Calculated properties

cubic RbI(100) on α-ZnAl2S4(100) by r²SCAN+rVV10 => W_sep 0.250 J m⁻², shortest nearest-neighbor distance across the interface 3.08 Å, dipole potential step across the interface -1.05 eV
Ca2Hf3O8 in #12 by r²SCAN => E_form -3.63 eV/atom
cubic SrO(100) on rhombohedral RbHoS2(10-14) by r²SCAN+rVV10 => W_sep 0.583 J m⁻², shortest nearest-neighbor distance across the interface 2.16 Å, dipole potential step across the interface -1.22 eV
cubic SrTiO3(110) on orthorhombic La2TiO5(100), coincidence cell 3 by r²SCAN+rVV10 => W_sep 2.11 J m⁻², shortest nearest-neighbor distance across the interface 1.89 Å, dipole potential step across the interface 0.806 eV
Fm-3m Co2MnGe(100) on Pm-3m SrTiO3(100), fit 2 by r²SCAN+rVV10 => shortest nearest-neighbor distance across the interface 1.87 Å, dipole potential step across the interface -0.433 eV
monoclinic Zn2V2O7(021) on rhombohedral LaAlO3(11-20) by r²SCAN+rVV10 => W_sep 1.69 J m⁻², shortest nearest-neighbor distance across the interface 1.85 Å, dipole potential step across the interface 1.71 eV
junction between InxGa1−xAs (x = 0.8125) and InxAl1−xP (x = 0.875), (001) orientation, at the in-plane lattice constant of In0.875Al0.125As by HSE06 + SOC => E_c(In0.875Al0.125P) - E_c(In0.8125Ga0.1875As) 0.599 eV, E_v(In0.8125Ga0.1875As) - E_v(In0.875Al0.125P) 0.315 eV, computed band gap of In0.8125Ga0.1875As 0.351 eV, computed band gap of In0.875Al0.125P 1.27 eV
Fm-3m Au(110) on Pm-3m CsCl(110) by r²SCAN+rVV10 => shortest nearest-neighbor distance across the interface 2.67 Å, dipole potential step across the interface 1.92 eV